DFT results

r²SCAN+rVV10 gives Sn₂MgCaTe₄ (P4mm, no. 99) a G of 28 GPa and a Young's modulus (Y) of 69 GPa.

PBEsol, with HSE06's band energies predicts that RhCsTe₂ (R3̄m, no. 166) (carriers: electrons) has a HSE06 electron DOS effective mass of 0.94 m0.

HSE06 predicts that 3R-RhCuO₂ (temperature: 300) has a HSE06 κph(300 K) along the crystallographic c axis from the Peierls–Boltzmann equation of 99.42 W/m·K.

r²SCAN+rVV10 predicts that SnCdNa₂S₄ (Pmn2₁, no. 31) has a ρ_calc of 3.17 g/cm^3, an energy relative to competing phases of 58 meV/atom and an E_coh per atom of 3.35 eV per atom.